Simulation summary

r2SCAN gives Cu3Au-type Nb3Si (in the Nb3Ge lattice) a mean nearest-neighbour (NN) spacing of 2.890 angstrom and a Si-site bond length averaged over the 12 nearest neighbours of 2.890 angstrom. PBE predicts that CuZn in Pm-3m (in the AuZn lattice) has a mean nearest-neighbour (NN) spacing of 2.761 angstrom and a Cu-site bond length averaged over the 8 nearest neighbours of 2.761 angstrom. LDA gives alpha-Ta5Si3 in I4/mcm (+1% biaxial strain in the (001) plane, other dimensions held) a mean nearest-neighbour (NN) spacing of 2.558 angstrom, a shortest bond length from Si to its first coordination sphere of 2.413 angstrom and a maximum first-shell Si–neighbour separation r_max of 2.939 angstrom. LDA predicts that a 2D form of Sc2Ge2Se5 (strained -1% along both in-plane axes) has a mean nearest-neighbour (NN) spacing of 2.657 angstrom, a thickness t measured between outermost atomic centres of 12.69 angstrom, a shortest bond length from Se to its first coordination sphere of 2.561 angstrom and a maximum first-shell Se–neighbour separation r_max of 2.808 angstrom. PBE+D3(BJ) predicts that ZrPtS2Se2 in P3m1 ([0001]–[1-100] shear strain: +0.75%) has a mean nearest-neighbour (NN) spacing of 2.535 angstrom, a shortest bond length from Pt to its first coordination sphere of 2.505 angstrom and a maximum first-shell Pt–neighbour separation r_max of 2.509 angstrom. PBEsol gives Mn3AgN in P-4m2 (+2% biaxial (001) strain at constant perpendicular cell length) a mean nearest-neighbour (NN) spacing of 2.097 angstrom, a shortest bond length from Ag to its first coordination sphere of 2.702 angstrom and a maximum first-shell Ag–neighbour separation r_max of 2.820 angstrom. PBEsol predicts that LiI (lithium iodide) in P63mc (-2.25% biaxial (0001) strain at constant perpendicular cell length) has a mean nearest-neighbour (NN) spacing of 2.700 angstrom, a shortest bond length from I to its first coordination sphere of 2.700 angstrom and a maximum first-shell I–neighbour separation r_max of 2.709 angstrom. PBE predicts that T′-neodymium cuprate ([100]–[001] shear strain: +5.4%) has a mean nearest-neighbour (NN) spacing of 2.165 angstrom, a shortest bond length from O to its first coordination sphere of 1.976 angstrom and a maximum first-shell O–neighbour separation r_max of 2.354 angstrom. PBE gives BiVO2Se2 in Cmmm (in the BiTaO2Se2 lattice) a mean nearest-neighbour (NN) spacing of 2.274 angstrom and a V-site bond length averaged over the 4 nearest neighbours of 1.982 angstrom. PBE+D3(BJ) predicts that BiAsSeTe2 in R3m (in the BiSbSeTe2 lattice) has a mean nearest-neighbour (NN) spacing of 2.960 angstrom and an As-site bond length averaged over the 6 nearest neighbours of 2.902 angstrom. PBE predicts that La2NP in R-3m (-4.5% biaxial (0001) strain at constant perpendicular cell length) has a mean nearest-neighbour (NN) spacing of 2.698 angstrom, a shortest bond length from P to its first coordination sphere of 2.883 angstrom and a maximum first-shell P–neighbour separation r_max of 2.883 angstrom. PBEsol gives a sheet of ZrSSe (on the lattice of PtSSe) a mean nearest-neighbour (NN) spacing of 2.576 angstrom, a thickness t measured between outermost atomic centres of 3.094 angstrom and a Zr-site bond length averaged over the 6 nearest neighbours of 2.599 angstrom. r2SCAN+D3(BJ) predicts that zinc-blende lithium chloride (remark: doubtful) has a mean nearest-neighbour (NN) spacing of 2.340 angstrom and a minimum pair distance r_min around Li sites of 2.340 angstrom. PBEsol gives Zn5Se2Te3 in R3m (-3.6% biaxial (0001) strain at constant perpendicular cell length) a mean nearest-neighbour (NN) spacing of 2.472 angstrom, a shortest bond length from Te to its first coordination sphere of 2.533 angstrom and a maximum first-shell Te–neighbour separation r_max of 2.581 angstrom. PBEsol predicts that Ga2Al4PAs5 in P3m1 ([0001]–[1-100] shear strain: +1.2%) has a mean nearest-neighbour (NN) spacing of 2.430 angstrom, a shortest bond length from P to its first coordination sphere of 2.381 angstrom and a maximum first-shell P–neighbour separation r_max of 2.412 angstrom. PBE gives Hg4SSe2Te in Pm (in the Cd4SSe2Te lattice) a mean nearest-neighbour (NN) spacing of 2.646 angstrom and a Hg-site bond length averaged over the 4 nearest neighbours of 2.706 angstrom. PBEsol predicts that a 2D form of MgCdCl4 (strained -0.75% along both in-plane axes) has a mean nearest-neighbour (NN) spacing of 2.531 angstrom, a thickness t measured between outermost atomic centres of 2.965 angstrom, a shortest bond length from Cl to its first coordination sphere of 2.480 angstrom and a maximum first-shell Cl–neighbour separation r_max of 2.635 angstrom. r2SCAN gives VWN2 in Imm2 (-3% uniaxial deformation along [100], cell otherwise fixed) a mean nearest-neighbour (NN) spacing of 2.104 angstrom, a shortest bond length from N to its first coordination sphere of 2.104 angstrom and a maximum first-shell N–neighbour separation r_max of 2.124 angstrom. PBEsol gives a 2D form of Ge3S2Te3Se (in the Sn3S2Te3Se lattice) a mean nearest-neighbour (NN) spacing of 2.435 angstrom, a thickness t measured between outermost atomic centres of 3.280 angstrom and a Ge-site bond length averaged over the 6 nearest neighbours of 2.742 angstrom. LDA gives Ba6ZrSnO2 in P4/mmm (+3% uniaxial strain along [001], other dimensions held) a mean nearest-neighbour (NN) spacing of 2.914 angstrom, a shortest bond length from Ba to its first coordination sphere of 2.670 angstrom and a maximum first-shell Ba–neighbour separation r_max of 2.881 angstrom. PBE+D3(BJ) predicts that TaSe2 (tantalum diselenide) in P63/mmc (in the TaS2 lattice) has a mean nearest-neighbour (NN) spacing of 2.554 angstrom and a Se-site bond length averaged over the 3 nearest neighbours of 2.554 angstrom. r2SCAN gives TiNb3O8 in Immm (-3% biaxial strain in the (001) plane, other dimensions held) a mean nearest-neighbour (NN) spacing of 1.934 angstrom, a shortest bond length from Ti to its first coordination sphere of 1.914 angstrom and a maximum first-shell Ti–neighbour separation r_max of 1.919 angstrom. rVV10 predicts that Pb2SSe in P4/nmm ([100]–[001] shear strain: +1.5%) has a mean nearest-neighbour (NN) spacing of 3.019 angstrom, a shortest bond length from S to its first coordination sphere of 2.988 angstrom and a maximum first-shell S–neighbour separation r_max of 3.075 angstrom. PBEsol predicts that ScZnAlO4 in R3m (-3% biaxial strain in the (0001) plane, other dimensions held) has a mean nearest-neighbour (NN) spacing of 1.888 angstrom, a shortest bond length from Al to its first coordination sphere of 1.800 angstrom and a maximum first-shell Al–neighbour separation r_max of 1.869 angstrom. PBE gives LiCuMn4S8 in F-43m (in the LiCuTi4S8 lattice) a mean nearest-neighbour (NN) spacing of 2.382 angstrom and a Mn-site bond length averaged over the 6 nearest neighbours of 2.410 angstrom. rev-vdW-DF2 gives IF3 (iodine trifluoride) in Cmc21 ([001]–[010] shear strain: +3%) a mean nearest-neighbour (NN) spacing of 2.018 angstrom, a shortest bond length from F to its first coordination sphere of 1.942 angstrom and a maximum first-shell F–neighbour separation r_max of 2.262 angstrom. PBEsol predicts that RuVO4 in P21/c (in the RuNbO4 lattice) has a mean nearest-neighbour (NN) spacing of 2.002 angstrom and a V-site bond length averaged over the 6 nearest neighbours of 2.000 angstrom. PBE+D3(BJ) gives TaWMo2Se8 in Pmm2 ([100]–[001] shear strain: +3.38%) a mean nearest-neighbour (NN) spacing of 2.532 angstrom, a shortest bond length from W to its first coordination sphere of 2.529 angstrom and a maximum first-shell W–neighbour separation r_max of 2.552 angstrom. r2SCAN gives Nb3ZrO8 in Cmmm (+3.6% biaxial (010) strain at constant perpendicular cell length) a mean nearest-neighbour (NN) spacing of 2.206 angstrom, a shortest bond length from Zr to its first coordination sphere of 2.238 angstrom and a maximum first-shell Zr–neighbour separation r_max of 2.258 angstrom. PBE predicts that a 2D form of MnBiSbS4 has a mean nearest-neighbour (NN) spacing of 2.661 angstrom, a thickness t measured between outermost atomic centres of 9.531 angstrom, an a of 3.900 angstrom and an average first-shell bond length around the S site of 2.714 angstrom. PBEsol gives K2AuMnF6 in Fm-3m (in the K2AgMnF6 lattice) a mean nearest-neighbour (NN) spacing of 2.180 angstrom and an Au-site bond length averaged over the 6 nearest neighbours of 2.325 angstrom. PBEsol gives SiGe2N4 in P21/m ([001]–[010] shear strain: +4.5%) a mean nearest-neighbour (NN) spacing of 1.783 angstrom, a shortest bond length from N to its first coordination sphere of 1.736 angstrom and a maximum first-shell N–neighbour separation r_max of 1.866 angstrom.